According to PBE+D3, Cd$_{4}$SbB$_{3}$O$_{10}$ (space group Cm, #8) has an effective mass of electrons of 1.03 m_0.

According to r2SCAN, Cs$_{2}$Ni$_{2}$Cl$_{3}$I$_{3}$ (space group Cm, #8) (NM calculation) (remark: doubtful: it includes the strain energy of another functional's geometry) has a total energy relative to the FM-initialised calculation of 1120 meV per Ni atom.

According to vdW-DF-C09, RhCuAl4 (space group Cmmm) has an electronic density of states near the Fermi level (within about 0.2 eV) of 0.403 states/eV per atom.

According to LDA, PdCo$_{5}$ (space group P$\bar{6}$m2, #187) has a magnetic moment per atom of 1.36 μ_B/atom.

At the PBE+D3(BJ) level, NbPt3S6Se2 (space group P2/m) (at 8 GPa) shows a unit-cell edge length a of 4.832 Å, a cell parameter along the b axis of 3.494 Å, a unit-cell parameter c of 11.82 Å, a volumetric mass density of 8.562 g/cm³, a nearest-neighbor distance averaged over all atoms of 2.405 Å and a shortest center-to-vertex distance in the Pt coordination polyhedron of 2.360 Å.

According to PET-MAD-S 1.6 (machine-learned potential), Na$_{2}$MgZnAs$_{2}$ (space group P$\bar{4}$m2, #115) (remark: without LO-TO splitting) has an ω$_{max}$(Γ) of 312 1/cm.

According to AM05, KYTi2O6 (space group I-42m) has a theoretical E$_{g}$ of 2.08 eV.

According to MACE-MPA-0 (machine-learned potential), YPdGaO$_{4}$ (space group I4mm, #107) has a ΔH$_{f}$ of -1.90 eV per atom.

According to PBE, CoPdB (space group Fdd2, #43) has a unit-cell edge length a of 8.501 Å, a cell parameter along the b axis of 9.669 Å and a unit-cell parameter c of 6.314 Å.

At the PET-MAD-S 1.6 (machine-learned potential) level, SnZrO$_{3}$ (space group Pm$\bar{3}$m, #221) (P = 5 GPa) shows a mean atomic volume of 13.9 Å³/atom.

At the MACE-MPA-0 (machine-learned potential) level, TiNbO4 (space group I-4m2) shows a relative energy E$_{rel}$ (reference: P$\bar{4}$21m structure) of -19.79 meV per atom.

At the PBE level, Cu6InBi (space group Pmm2) (+3.6% biaxial strain in the (001) plane) shows a unit-cell edge length a of 4.417 Å, a cell parameter along the b axis of 5.881 Å, a unit-cell parameter c of 4.892 Å, a volumetric mass density of 9.213 g/cm³, a nearest-neighbor distance averaged over all atoms of 2.625 Å and a shortest center-to-vertex distance in the In coordination polyhedron of 2.758 Å.

At the LAK level, ordered ZnS$_{0.5}$Se$_{0.5}$ (space group P$\bar{4}$m2, #115) ((001) in-plane biaxial strain of +3%) shows a strain energy per atom of 8.674 meV per atom and an avg. in-plane stress (+ = tension) of 2.176 GPa.

At the r2SCAN level, HfTiN (space group Pmn2$_{1}$, #31) shows a first-shell N bond distance (max.) of 2.219 Å.

According to PET-MAD-S 1.6 (machine-learned potential), CdPbSTe (space group P3m1, #156) (remark: without LO-TO splitting) has an ω$_{max}$(Γ) of 234 1/cm.

At the PBEsol level, SrTiO3 (space group Amm2) shows a volumetric mass density of 5.144 g/cm³, a nearest-neighbor distance averaged over all atoms of 2.071 Å, a unit-cell edge length a of 3.893 Å, a cell parameter along the b axis of 5.514 Å, a unit-cell parameter c of 5.519 Å and a mean Sr-site bond distance (CN = 12) of 2.757 Å. As measured, SrTiO3 (Pm-3m) has a density of 5.13 g/cm³ (synthetic).

At the GW (G₀W₀@PBEsol) level, GeSi3 (space group P-4m2) shows a theoretical E$_{g}$ of 0.83 eV.

At the rev-vdW-DF2 level, Mo$_{3}$ZrS$_{8}$ (space group P$\bar{6}$m2, #187) shows a theoretical E$_{g}$ of 0.00 eV.

According to PET-OMat-S (machine-learned potential), Mn$_{2}$PtNi$_{9}$ (space group P4/mmm, #123) has a ΔH$_{f}$ of -0.10 eV per atom.

At the PBE level, AuAgAl (space group R3m, #160) (+2.4% shear deformation between [0001] and [11$\bar{2}$0]) shows an electronic density of states near the Fermi level (within about 0.2 eV) of 0.268 states/eV per atom, a mean Fermi velocity ⟨v$_{F}$⟩ of 10.53 10⁵ m/s, a strain energy per atom of 1.052 meV per atom and a shear stress τ of 0.850 GPa.

At the PBE+U level, SrCaCr4O8 (space group Immm) shows a maximum local spin moment of 2.950 μ_B.

According to MEAM (force field), PdNi (space group P$\bar{3}$m1, #164) ((0001) in-plane biaxial strain of -1%) has a mean atomic volume of 13.0 Å³/atom.

According to HSE06@PBE, PbCdS2 (space group R3m) has a theoretical direct band gap of 2.523 eV.

According to PBEsol, Ba2TaOsO6 (space group P4/mmm) (remark: doubtful) has a magnetic moment per atom of 0.04 μ_B/atom.